DFT results

We ran r2SCAN+U on RbAgMnO<sub>3</sub> [P2<sub>1</sub>/m] and found that its theoretical lowest direct bandgap is 2.18 eV.
When silver perrhenate [I4<sub>1</sub>/a] is calculated with r2SCANh, the theoretical lowest direct bandgap is 3.52 eV, the theoretical band gap with SOC is 3.32 eV, the ρ<sub>calc</sub> is 7.11 g/cc and the energy relative to competing phases is -162 meV/atom. Experiment gives it a density of 7.05 g/cm³ (298 K).
When LuHfNbO6 [P21] is calculated with r2SCAN meta-GGA, the theoretical lowest direct bandgap is 3.01 eV.
When half-Heusler LiBeAs is calculated with HSE06 hybrid DFT, the theoretical lowest direct bandgap is 3.43 eV and the theoretical band gap with SOC is 1.42 eV.
When La<sub>2</sub>SnI<sub>2</sub> [R-3m] is calculated with HSE06 hybrid DFT, the theoretical lowest direct bandgap is 0.67 eV.
When SrGeP2 [I-42d] is calculated with HSE06 hybrid DFT, the theoretical lowest direct bandgap is 1.88 eV.
We ran r2SCAN+rVV10 on β-SnF2 [P212121] and found that its theoretical lowest direct bandgap is 4.18 eV.
We ran HSE06 hybrid DFT on Mg<sub>2</sub>Zn<sub>3</sub>S<sub>5</sub> [C2] and found that its theoretical lowest direct bandgap is 3.81 eV.
We ran HSE06 hybrid DFT on Cd<sub>3</sub>Sb<sub>2</sub> [P2<sub>1</sub>/m] and found that its theoretical lowest direct bandgap is 0.33 eV.
When KLiS [P4/nmm] is calculated with HSE06 hybrid DFT, the theoretical lowest direct bandgap is 4.30 eV.
When lutetium oxychloride [Pmmn] is calculated with HSE06+D3, the theoretical lowest direct bandgap is 6.68 eV and the ρ<sub>calc</sub> is 6.21 g/cc.
When PdB2S4 [C2/m] is calculated with HSE06 hybrid DFT, the theoretical lowest direct bandgap is 2.74 eV.
When PbHfF<sub>7</sub> [Pm] is calculated with HSE06 hybrid DFT, the theoretical lowest direct bandgap is 2.46 eV.
We ran r2SCAN+rVV10 on antifluorite potassium hexachlororhenate [Fm-3m] and found that its theoretical lowest direct bandgap is 1.91 eV.
We ran HSE06 hybrid DFT on ReAlSi [I4mm] and found that its theoretical lowest direct bandgap is 1.40 eV.
We ran r2SCAN0 on Li<sub>5</sub>BrF<sub>4</sub> [I4/m] and found that its theoretical lowest direct bandgap is 9.47 eV, its ρ<sub>calc</sub> is 2.89 g/cc and its energy relative to competing phases is 183 meV/atom.
We ran HSE06 hybrid DFT on MgBe2BP2O8(PO4) [C2] and found that its theoretical lowest direct bandgap is 8.01 eV, its ρ<sub>calc</sub> is 2.73 g/cc and its energy relative to competing phases is 9 meV/atom.
We ran HSE06 hybrid DFT on BaLu2PtO5 [P4/mbm] and found that its theoretical lowest direct bandgap is 4.18 eV.
When Tm2Si2O7 [C2/m] is calculated with HSE06 hybrid DFT (remark: 4f levels left out), the theoretical lowest direct bandgap is 6.75 eV.
We ran HSE06 hybrid DFT on mercury peroxide [C2/m] and found that its theoretical lowest direct bandgap is 2.79 eV.
When arsenic trioxide [P4<sub>2</sub>/nmc] is calculated with r2SCAN+D4, the theoretical lowest direct bandgap is 2.95 eV. When As2O3 (monoclinic, P21/c) is measured, the band gap is 4.0 eV.
We ran HSE06 hybrid DFT on LuO(IO<sub>3</sub>) [C2/m] and found that its theoretical lowest direct bandgap is 4.16 eV, its ρ<sub>calc</sub> is 6.93 g/cc and its energy relative to competing phases is 33 meV/atom.
When Li<sub>4</sub>AgCl<sub>5</sub> [C2/m] is calculated with HSE06 hybrid DFT, the theoretical lowest direct bandgap is 5.55 eV.
We ran HSEsol on SrAu<sub>2</sub>SnSe<sub>4</sub> [I222] and found that its theoretical lowest direct bandgap is 1.58 eV and its ρ<sub>calc</sub> is 6.89 g/cc.